DFT results

NbIrZn (P-62m, #189) was studied in HSE12s, where its DOS within ~0.2 eV of EF equals 0.652 states/eV per atom.
Sc2Rh4Cu2B (I4/mmm) was studied in SevenNet-0 (machine-learned potential) (remark: without LO-TO splitting), where its highest phonon wavenumber at q = 0 (without LO–TO splitting) equals 509 cm⁻¹.
Within r²SCAN, Na6OS2 (P-3m1, #164) is found to have a minimum optical phonon frequency ω_min at the Γ point (imaginary modes negative) of -82.81 cm⁻¹, a mean electronic dielectric constant ε∞ of 3.487, a directionally averaged long-wavelength refractive index of 1.867 and a Δn (ne − no) of 0.016.
Within PET-OMat-S (machine-learned potential), BaZnIn2Ge (Imm2) is found to have a minimum optical phonon frequency ω_min at the Γ point (imaginary modes negative) of 11.58 cm⁻¹.
K4GaI5 (I4, #79) was studied in RS-DDH+SOC, where its theoretical smallest direct gap equals 4.866 eV.
CaYIr4 (F-43m, #216) ((001) plane strained biaxially by +3%) was studied in OFR2, where its DOS within ~0.2 eV of EF equals 0.895 states/eV per atom, its strain energy equals 23.74 meV/atom and its average of the two in-plane principal stresses (tension taken as positive) equals 7.135 GPa.
Within optB88-vdW, Ta3Al2 (P4/mbm, #127) (remark: doubtful: it includes the strain energy of another functional's geometry) is found to have a ΔEf of -0.20 eV per atom.
Within PET-OMAD-S (machine-learned potential), Cu2HgSiSeTe3 (Cm) is found to have a ΔEf of -0.11 eV per atom.